DFT results

clean Si0.5Ge0.5(100)-p(2×2) surface with buckled dimers, one impact of a neutral 50 eV Ar atom, incidence angle 55° to the normal, impact parameters 1.65 Å (Ge, at the top) and 1.99 Å (Ge, 1.5 Å below the top), 0 K, depth zero at the highest host atom, positive inward, negative outward by r2SCAN molecular dynamics (remark: one trajectory, not a mean) → rise in potential energy 121.2 fs into the simulation 8.31 eV, rise in potential energy 162.3 fs into the simulation 9.32 eV, rise in potential energy 540.3 fs into the simulation 5.96 eV